First-principles data

[LDA] MnSe (space group P-3m1), +2% biaxial strain in the (0001) plane: net magnetization = 0.00 μ_B/atom
[LDA] ordered GeSe0.5Te0.5 (space group Cm, No. 8): E_form = -0.12 eV per atom
[r²SCAN] CdSe (space group Fm-3m), +3.6% shear strain between [110] and [001] (remark: doubtful: the average over energy may be far from the value at the Fermi level itself, and can even change the other way): mean density of states in a window of roughly ±0.2 eV centred on EF = 0.149 states/eV per atom
[GGA-PBEsol] InTi4As3 (space group P63/mmc, No. 194): c33 = 163.9 GPa, c44 = 94.60 GPa, Poisson's ratio from the Hill-averaged bulk and shear moduli = 0.274, longitudinal acoustic velocity (polycrystalline average) = 5.528 km s⁻¹, polycrystalline shear wave velocity = 3.082 km s⁻¹, ΘD (elastic) = 391.1 K
[GGA-PBEsol] MgZrHg (space group P4/nmm), on the lattice of MgZrZn: mean density of states in a window of roughly ±0.2 eV centred on EF = 0.523 states/eV per atom
[r²SCAN] Bi3CuAuCo (space group P-3m1, No. 164), at 1.5 GPa: relative change in volume ΔV/V0 = -1.631 %
[vdW-DF2] ordered VS1.5Se0.5 (space group P3m1, No. 156), constrained to the Cr2S3Se lattice: net magnetization = 0.30 μ_B/atom
[r²SCAN] PdMn3Ti4 (space group P4/mmm, No. 123), +0.8% [110] uniaxial strain (remark: doubtful): net magnetization = 0.16 μ_B/atom
[WC] InFe4Ti (space group F-43m, No. 216), +2.4% (111) biaxial strain, out-of-plane dimension fixed (remark: doubtful): calculated bandgap energy = 0.00 eV
[HSE06] GeSb6S10 (space group R-3m, No. 166), at 1 GPa: calculated bandgap energy = 0.67 eV
[rSCAN] beta-molybdenum monoboride, +1% isotropic strain within the (100) plane: mean density of states in a window of roughly ±0.2 eV centred on EF = 0.439 states/eV per atom, mean Fermi velocity ⟨vF⟩ = 5.873 10⁵ m/s
[PET-OMAD-S (machine-learned potential)] BaIn4P2 (space group C2/m): E_form = -0.27 eV per atom
[GGA-PBEsol] IrV5 (space group Cmmm, No. 65), +3% (100) biaxial strain, out-of-plane dimension fixed: mean density of states in a window of roughly ±0.2 eV centred on EF = 0.894 states/eV per atom, energy difference ΔE with respect to the unstrained lattice = 35.20 meV atom⁻¹, average in-plane normal stress (+ tensile, − compressive) = 13.43 GPa
[HSE06] kesterite Cu2ZnSnSe4 (space group I-4): calculated bandgap energy = 0.90 eV; vs expt.: band gap = 1.0 eV (tetragonal)
[r²SCAN] Fe4CoNi15 (space group P4/mmm) (remark: without LO-TO splitting): highest optical phonon frequency at Γ = 293 cm^-1
[LAK] Sr2Zn3Al5 (space group P-4m2), +1.5% biaxial strain in the (110) plane (remark: doubtful): mean density of states in a window of roughly ±0.2 eV centred on EF = 0.328 states/eV per atom